First-principles data

| compound | space group | case | functional | computed minimum direct band gap [eV] |
|---|---|---|---|---|
| K2PdS2 | #71 | - | HSE06@PBE | 2.851 |
| Na4Be4AsP3 | #107 | - | r2SCAN+D4 | 1.973 |
| Au4H4SeS3 | Cm | -0.8% biaxial strain in the (100) plane | HSE06+D3(BJ) | 2.325 |
| In2GaF5 | #107 | +2% uniaxial deformation along [110], cell otherwise fixed | HSE06 | 3.531 |
| InAl2AsSb2 | #156 | - | PBE0 | 1.043 |
| LiIn2SbS2 | #119 | - | HSE12 | 0.922 |
| gold(I) iodide | #12 | - | GW (G0W0 from HSE06) | 2.729 |
| LiAuAl2S4 | #82 | - | r2SCAN+D3(BJ) | 2.812 |